| Crystal | Symmetry | Case | lab value | Theory | Remark | Result |
|---|---|---|---|---|---|---|
| PtAl7 | Fm-3m, no. 225 | - | - | PBEsol+SOC | doubtful | DOS within ~0.2 eV of EF 0.424 states/eV per atom |
| Cs2TiCl6 | P-3m1, no. 164 | - | Cs2TiCl6 (Fm-3m): formation enthalpy -1797 kJ/mol | DFT (LDA) | - | enthalpy of formation -2.13 eV per atom |
| Mg2ZnN2 | I4/mmm, no. 139 | -2% strain applied along the [100] axis | - | TM | - | V/N 11.6 A^3/atom |
| CaAl2Bi2 | R-3m, no. 166 | - | - | DFT-HSE06 | - | enthalpy of formation -0.33 eV per atom |
| cubic perovskite CsMgCl3 | - | - | - | MS-PBEl | - | enthalpy of formation -1.94 eV per atom |
| Na2Rh | Fm-3m, no. 225 | under 1 GPa | - | SCAN | - | theoretical Eg 0.00 eV |
| Ba3Ga2O6 | I4/mmm, no. 139 | - | - | DFT-r2SCAN | - | enthalpy of formation -2.54 eV per atom |
| Zr6CdAg | Pm-3, no. 200 | - | - | r2SCAN+SOC | - | enthalpy of formation -0.06 eV per atom |
| NiAu2Zn | Fm-3m, no. 225 | - | - | HISS | - | theoretical Eg 0.00 eV |
| Cd2Mg2SSe3 | Amm2 | - | - | DFT-PBEsol | - | average ε∞ 5.753; n_avg (long-wavelength limit, mean over directions) 2.399 |
| AuPt2Zn | I-4m2 | - | - | r2SCAN+rVV10 | - | theoretical Eg 0.00 eV |
| CdSn2O2Br2 | C2/m, no. 12 | - | - | rVV10 | - | enthalpy of formation -1.30 eV per atom |
| TiNbNi | I4mm, no. 107 | - | - | DFT-PBEsol | - | enthalpy of formation -0.19 eV per atom |
| XeCl2 | I4/mmm, no. 139 | - | - | GLLB-SC | doubtful | electron effective mass m* 1.54 mₑ |
| TaCo2Cu | P4/mmm, no. 123 | - | - | SCAN | - | DOS within ~0.2 eV of EF 0.167 states/eV per atom; ⟨vF⟩ 4.404 10⁵ m/s |
| Cs2Na2HgSb2 | R-3m, no. 166 | - | - | DFT-r2SCAN | - | V/N 45.1 A^3/atom |